{"compound": "C3NbTaW2", "space_group": "R3m", "system": "neutral Vac_W defect (3-fold site), 28-site supercell", "method": "HSE06", "electronic DOS in a window of about ±0.4 eV centered on the Fermi energy [states/eV per atom]": 0.293}
{"compound": "TaSn3S6Se2", "space_group": "Pm", "method": "r²SCAN-L", "electronic DOS in a window of about ±0.4 eV centered on the Fermi energy [states/eV per atom]": 0.182}